| formula | case | method | remark | result |
|---|---|---|---|---|
| pristine tungsten (110) substrate | C atom (in C11H10Co2O5; bonded to O and Co, and to 4 W of the surface) of the adsorbed product of the step CCTBA → CO* + C11H10Co2O5* (CCTBA dissociates at its Co-C bond), 0.88 nm⁻² coverage | RPBE ΔSCF on r²SCAN+rVV10 geometries | its lab check passed, but had no case like this; the product may have lower forms | core-level C 1s binding energy (from the Fermi level, calibrated to one measured line) 284.56 eV |
| Si(100)-(2×1) with every dimer capped by one OH and one H, the OH groups aligned on one side of the row | C atom (in a molecule with no bond to the surface; bonded to H and 2 C; one of 4 alike) of intact adsorbed benzotriazole, 0.85 nm⁻² coverage | PBEsol ΔSCF on r²SCAN+rVV10 geometries | its lab check passed, but had no case like this; the surface is metastable, as it has a lower form | core-level C 1s binding energy (from the vacuum level of the adsorbate-free surface, calibrated to one measured line) 290.02 eV |
| α-cristobalite SiO2(101) with 4.9 single silanols per nm² | C atom (bonded to 3 H and C; 1.4 Å above the adsorbate-free surface's top heavy atom) of intact adsorbed AlEt2Cl, coverage 0.61 per nm² | PBEsol ΔSCF on r²SCAN+rVV10 geometries | its lab check passed, but had no case like this | core-level C 1s binding energy (from the vacuum level of the adsorbate-free surface, calibrated to one measured line) 289.88 eV |
| bare, unpassivated (001) surface of the monoclinic polymorph of HfO2 | C atom (bonded to 3 H and C; one of 3 alike) of intact adsorbed GaEt3, 0.95 nm⁻² coverage | PBEsol ΔSCF on r²SCAN+rVV10 geometries | its lab check passed, but had no case like this; the surface is metastable, as it has a lower form | core-level C 1s binding energy (from the vacuum level of the adsorbate-free surface, calibrated to one measured line) 289.78 eV |
| pristine molybdenum (110) substrate | C atom (in C4H11NSi; bonded to 2 H, N and C) of reacted SiH3(NEt2) (split into C4H11NSi (on Mo) and 2 × H (on Mo)), 0.89 nm⁻² coverage | RPBE ΔSCF on r²SCAN+rVV10 geometries | its lab check passed, but had no case like this; other products may be lower | core-level C 1s binding energy (from the Fermi level, calibrated to one measured line) 285.83 eV |
| ZrO2(-111) (monoclinic, hydroxylated, bridging OH at 4.5 nm⁻²) | C atom (bonded to 2 H, C and Si) of intact adsorbed Si(nPr)Cl3, 0.75 nm⁻² coverage | HSE06 ΔSCF on r²SCAN+rVV10 geometries | its lab check passed, but had no case like this; partly dissociated, with a bond stretched by over 18%; at best metastable, as a reacted form is lower; a bond of the surface opens | core-level C 1s binding energy (from the vacuum level of the adsorbate-free surface, calibrated to one measured line) 288.33 eV |
| β-Si3N4(0001) with 6.0 OH and 6.0 NH per nm² | C atom (in C12H33HfN4; bonded to 2 H, N and C; one of 4 alike) of reacted Hf(NEtMe)4 (turned into C12H33HfN4 (with H from the slab, on O)), coverage 0.67 per nm² | r²SCAN ΔSCF on r²SCAN+rVV10 geometries | its lab check passed, but had no case like this; the surface is metastable, as it has a lower form; other products may be lower | core-level C 1s binding energy (from the vacuum level of the adsorbate-free surface, calibrated to one measured line) 290.99 eV |
| bare Ir(111) | C atom (bonded to 3 H and Al; C-Al 1.98 Å) of intact adsorbed AlHMe2, coverage 0.98 per nm² | r²SCAN ΔSCF on r²SCAN+rVV10 geometries | its lab check passed, but had no case like this; at best metastable, as a reacted form is lower | core-level C 1s binding energy (from the Fermi level, calibrated to one measured line) 283.01 eV |